{"formula": "Si", "sg": "Fd3̄m", "case": "in tension along [211], other stresses relaxed", "xc": "r²SCAN", "strain energy at 15% tensile strain [meV atom⁻¹]": 206.9, "strain energy at 17.5% tensile strain [meV atom⁻¹]": 269.2, "strain energy at 20% tensile strain [meV atom⁻¹]": 334.2, "strain energy at 22.5% tensile strain [meV atom⁻¹]": 399.3, "strain energy at 25% tensile strain [meV atom⁻¹]": 462.0}
{"formula": "Al", "sg": "Fm3̄m", "case": "in shear on (001) along [110], other stresses relaxed", "xc": "r²SCAN", "remark": "past the first instability in r2SCAN", "E_strain at shear strain γ = 21% [meV atom⁻¹]": 89.0, "E_strain at shear strain γ = 22.5% [meV atom⁻¹]": 99.1, "E_strain at shear strain γ = 24.5% [meV atom⁻¹]": 113.2, "E_strain at shear strain γ = 28% [meV atom⁻¹]": 136.6}
{"formula": "Al2O3", "sg": "R-3c", "case": "corundum-type structure, in biaxial tension in (10-10), equal strains in the plane, free along its normal", "xc": "r²SCAN", "remark": "past the first instability in r2SCAN", "strain energy at 9.4% biaxial strain [meV atom⁻¹]": 206.3, "strain energy at 9.8% biaxial strain [meV atom⁻¹]": 221.5, "strain energy at 10% biaxial strain [meV atom⁻¹]": 229.6, "strain energy at 10.2% biaxial strain [meV atom⁻¹]": 239.2, "strain energy at 10.5% biaxial strain [meV atom⁻¹]": 248.1, "strain energy at 11% biaxial strain [meV atom⁻¹]": 262.6}
{"formula": "MoSi₂", "sg": "I4/mmm", "case": "C11b structure, in tension along [001], other stresses relaxed", "xc": "r²SCAN", "remark": "past the first instability in r2SCAN", "strain energy at 10% tensile strain [meV atom⁻¹]": 155.2, "strain energy at 12.5% tensile strain [meV atom⁻¹]": 223.0, "strain energy at 15% tensile strain [meV atom⁻¹]": 295.6, "strain energy at 17.5% tensile strain [meV atom⁻¹]": 370.5, "strain energy at 20% tensile strain [meV atom⁻¹]": 445.4, "strain energy at 22.5% tensile strain [meV atom⁻¹]": 518.3}
{"formula": "TaN", "sg": "Fm3̄m", "case": "in shear on (001) along [110], other stresses relaxed", "xc": "r²SCAN", "remark": "in r2SCAN the structure is unstable, or nearly so, even before it's strained", "E_strain at shear strain γ = 16.6% [meV atom⁻¹]": 47.0, "E_strain at shear strain γ = 17.5% [meV atom⁻¹]": 51.4, "E_strain at shear strain γ = 21% [meV atom⁻¹]": 70.9, "E_strain at shear strain γ = 24.5% [meV atom⁻¹]": 96.7, "E_strain at shear strain γ = 28% [meV atom⁻¹]": 131.1, "E_strain at shear strain γ = 31.5% [meV atom⁻¹]": 174.2}
{"formula": "C", "sg": "Fd3̄m", "case": "in biaxial tension in (110), equal strains in the plane, free along its normal", "xc": "r²SCAN", "strain energy at 0.8% biaxial strain [meV atom⁻¹]": 2.7, "strain energy at 2% biaxial strain [meV atom⁻¹]": 16.9, "strain energy at 4% biaxial strain [meV atom⁻¹]": 64.9, "strain energy at 6% biaxial strain [meV atom⁻¹]": 139.8, "strain energy at 8% biaxial strain [meV atom⁻¹]": 237.1, "strain energy at 10% biaxial strain [meV atom⁻¹]": 352.9}
{"formula": "W", "sg": "Im3̄m", "case": "in compression along [111], other stresses relaxed", "xc": "r²SCAN", "stored elastic energy at 0.8% strain in compression [meV atom⁻¹]": 1.3, "stored elastic energy at 2% strain in compression [meV atom⁻¹]": 8.6, "stored elastic energy at 4% strain in compression [meV atom⁻¹]": 36.6, "stored elastic energy at 6% strain in compression [meV atom⁻¹]": 88.9, "stored elastic energy at 8% strain in compression [meV atom⁻¹]": 171.1, "stored elastic energy at 10% strain in compression [meV atom⁻¹]": 289.3}
{"formula": "RuAl", "sg": "Pm-3m", "case": "in shear on (110) along [1-10], other stresses relaxed", "xc": "r²SCAN", "E_strain at shear strain γ = 21% [meV atom⁻¹]": 167.3, "E_strain at shear strain γ = 23.5% [meV atom⁻¹]": 206.8, "E_strain at shear strain γ = 24.5% [meV atom⁻¹]": 222.6, "E_strain at shear strain γ = 25.4% [meV atom⁻¹]": 235.5, "E_strain at shear strain γ = 26.2% [meV atom⁻¹]": 247.9, "E_strain at shear strain γ = 28% [meV atom⁻¹]": 270.8}
{"formula": "Ir", "sg": "Fm3̄m", "case": "in shear on (110) along [001], other stresses relaxed", "xc": "r²SCAN", "remark": "past the first instability in r2SCAN", "E_strain at shear strain γ = 14% [meV atom⁻¹]": 224.9, "E_strain at shear strain γ = 17.5% [meV atom⁻¹]": 335.1, "E_strain at shear strain γ = 21% [meV atom⁻¹]": 452.7, "E_strain at shear strain γ = 24.5% [meV atom⁻¹]": 572.5, "E_strain at shear strain γ = 26.2% [meV atom⁻¹]": 630.9, "E_strain at shear strain γ = 28% [meV atom⁻¹]": 684.3}
{"formula": "GaN", "sg": "P63mc", "case": "wurtzite structure, in shear on (11-20) along [0001], other stresses relaxed", "xc": "r²SCAN", "E_strain at shear strain γ = 1.4% [meV atom⁻¹]": 0.7, "E_strain at shear strain γ = 3.5% [meV atom⁻¹]": 4.2, "E_strain at shear strain γ = 7% [meV atom⁻¹]": 16.9, "E_strain at shear strain γ = 10.5% [meV atom⁻¹]": 37.9, "E_strain at shear strain γ = 14% [meV atom⁻¹]": 67.2, "E_strain at shear strain γ = 17.5% [meV atom⁻¹]": 104.7}
{"formula": "Ti", "sg": "P6₃/mmc", "case": "in shear on (10-10) along [-12-10], other stresses relaxed", "xc": "r²SCAN", "remark": "in r2SCAN the structure is unstable, or nearly so, even before it's strained", "E_strain at shear strain γ = 12.2% [meV atom⁻¹]": 34.6, "E_strain at shear strain γ = 14% [meV atom⁻¹]": 41.3}
{"formula": "InP", "sg": "F4̄3m", "case": "ordered alloy with Sc substituting for 1 of 8 In atoms, neutral In7ScP8 cell of symmetry F-43m, in tension along [111], other stresses relaxed", "xc": "r²SCAN", "strain energy at 1% tensile strain [meV atom⁻¹]": 0.8, "strain energy at 2.5% tensile strain [meV atom⁻¹]": 4.9, "strain energy at 5% tensile strain [meV atom⁻¹]": 19.5, "strain energy at 7.5% tensile strain [meV atom⁻¹]": 43.3, "strain energy at 10% tensile strain [meV atom⁻¹]": 75.4, "strain energy at 12.5% tensile strain [meV atom⁻¹]": 114.3}
{"formula": "AuAl₂", "sg": "Fm3̄m", "case": "fluorite-type structure, in shear on (001) along [100], other stresses relaxed", "xc": "r²SCAN", "remark": "the structure may change to another form before the highest stress", "E_strain at shear strain γ = 14.9% [meV atom⁻¹]": 53.2, "E_strain at shear strain γ = 15.8% [meV atom⁻¹]": 58.4, "E_strain at shear strain γ = 17.5% [meV atom⁻¹]": 68.9, "E_strain at shear strain γ = 21% [meV atom⁻¹]": 90.9, "E_strain at shear strain γ = 23.2% [meV atom⁻¹]": 104.6, "E_strain at shear strain γ = 24.5% [meV atom⁻¹]": 112.5}
{"formula": "Ge", "sg": "Fd3̄m", "case": "in uniaxial strain normal to (100), lateral lattice held", "xc": "r²SCAN", "strain energy at 18% tensile strain [meV atom⁻¹]": 233.2, "strain energy at 21% tensile strain [meV atom⁻¹]": 302.5, "strain energy at 24% tensile strain [meV atom⁻¹]": 375.8, "strain energy at 27% tensile strain [meV atom⁻¹]": 452.6, "strain energy at 30% tensile strain [meV atom⁻¹]": 531.1, "strain energy at 33% tensile strain [meV atom⁻¹]": 609.7}
{"formula": "AlN", "sg": "P6₃mc", "case": "ordered alloy with Sn substituting for 1 of 8 Al atoms, wurtzite structure, neutral Al7SnN8 cell of symmetry P3m1, in tension along [0001], other stresses relaxed", "xc": "r²SCAN", "remark": "run without spin, though a magnetic state lies lower at the highest stress", "strain energy at 1% tensile strain [meV atom⁻¹]": 1.0, "strain energy at 2.5% tensile strain [meV atom⁻¹]": 6.5, "strain energy at 5% tensile strain [meV atom⁻¹]": 26.1, "strain energy at 7.5% tensile strain [meV atom⁻¹]": 58.1, "strain energy at 10% tensile strain [meV atom⁻¹]": 100.5, "strain energy at 11.2% tensile strain [meV atom⁻¹]": 124.5}
{"formula": "PtAl₂", "sg": "Fm3̄m", "case": "fluorite-type structure, in tension along [111], other stresses relaxed", "xc": "r²SCAN", "strain energy at 1% tensile strain [meV atom⁻¹]": 0.7, "strain energy at 2.5% tensile strain [meV atom⁻¹]": 4.3, "strain energy at 5% tensile strain [meV atom⁻¹]": 16.4, "strain energy at 7.5% tensile strain [meV atom⁻¹]": 35.7, "strain energy at 10% tensile strain [meV atom⁻¹]": 60.5, "strain energy at 12.5% tensile strain [meV atom⁻¹]": 89.5}
{"formula": "ZnO", "sg": "P6₃mc", "case": "wurtzite structure, in shear on (0001) along [2-1-10], other stresses relaxed", "xc": "r²SCAN", "E_strain at shear strain γ = 21% [meV atom⁻¹]": 57.5, "E_strain at shear strain γ = 24.5% [meV atom⁻¹]": 75.9, "E_strain at shear strain γ = 26.7% [meV atom⁻¹]": 87.9, "E_strain at shear strain γ = 28% [meV atom⁻¹]": 95.0, "E_strain at shear strain γ = 29.8% [meV atom⁻¹]": 104.6, "E_strain at shear strain γ = 31.5% [meV atom⁻¹]": 113.9}
{"formula": "NbN", "sg": "Fm3̄m", "case": "in shear on (110) along [1-10], other stresses relaxed", "xc": "r²SCAN", "remark": "in r2SCAN the structure is unstable, or nearly so, even before it's strained", "E_strain at shear strain γ = 1.4% [meV atom⁻¹]": 1.8, "E_strain at shear strain γ = 3.5% [meV atom⁻¹]": 11.0, "E_strain at shear strain γ = 7% [meV atom⁻¹]": 41.2, "E_strain at shear strain γ = 10.5% [meV atom⁻¹]": 87.4, "E_strain at shear strain γ = 14% [meV atom⁻¹]": 143.1, "E_strain at shear strain γ = 17.5% [meV atom⁻¹]": 203.1}
{"formula": "NiAl", "sg": "Pm-3m", "case": "in shear on (110) along [1-11], other stresses relaxed", "xc": "r²SCAN", "E_strain at shear strain γ = 1.4% [meV atom⁻¹]": 0.4, "E_strain at shear strain γ = 3.5% [meV atom⁻¹]": 2.4, "E_strain at shear strain γ = 7% [meV atom⁻¹]": 9.1, "E_strain at shear strain γ = 10.5% [meV atom⁻¹]": 19.6, "E_strain at shear strain γ = 14% [meV atom⁻¹]": 33.2, "E_strain at shear strain γ = 17.5% [meV atom⁻¹]": 48.9}
{"formula": "Ru", "sg": "P6₃/mmc", "case": "in shear on (10-10) along [0001], other stresses relaxed", "xc": "r²SCAN", "E_strain at shear strain γ = 1.4% [meV atom⁻¹]": 1.6, "E_strain at shear strain γ = 3.5% [meV atom⁻¹]": 10.2, "E_strain at shear strain γ = 7% [meV atom⁻¹]": 39.8, "E_strain at shear strain γ = 10.5% [meV atom⁻¹]": 84.9, "E_strain at shear strain γ = 12.2% [meV atom⁻¹]": 111.1, "E_strain at shear strain γ = 14% [meV atom⁻¹]": 138.5}
{"formula": "TaAl₃", "sg": "I4/mmm", "case": "D022 structure, in tension along [001], other stresses relaxed", "xc": "r²SCAN", "strain energy at 15% tensile strain [meV atom⁻¹]": 242.4}
{"formula": "In", "sg": "I4/mmm", "case": "body-centred tetragonal structure, in tension along [110], other stresses relaxed", "xc": "r²SCAN", "remark": "in r2SCAN the structure is unstable, or nearly so, even before it's strained", "strain energy at 1% tensile strain [meV atom⁻¹]": 0.1, "strain energy at 1.75% tensile strain [meV atom⁻¹]": 0.4, "strain energy at 2.1% tensile strain [meV atom⁻¹]": 0.5, "strain energy at 2.5% tensile strain [meV atom⁻¹]": 0.7}
{"formula": "TiSi₂", "sg": "Fddd", "case": "C54 structure, axes b < a < c, in tension along [101], other stresses relaxed", "xc": "r²SCAN", "strain energy at 1% tensile strain [meV atom⁻¹]": 1.0, "strain energy at 2.5% tensile strain [meV atom⁻¹]": 5.9, "strain energy at 5% tensile strain [meV atom⁻¹]": 23.1, "strain energy at 7.5% tensile strain [meV atom⁻¹]": 50.5, "strain energy at 10% tensile strain [meV atom⁻¹]": 86.6, "strain energy at 12.5% tensile strain [meV atom⁻¹]": 129.1}
{"formula": "HfO₂", "sg": "P2₁/c", "case": "baddeleyite structure, axes a < b < c, β = 100°, in shear on (110) along [001], other stresses relaxed", "xc": "r²SCAN", "remark": "past the peak, where the crystal may have given way", "E_strain at shear strain γ = 14% [meV atom⁻¹]": 57.9}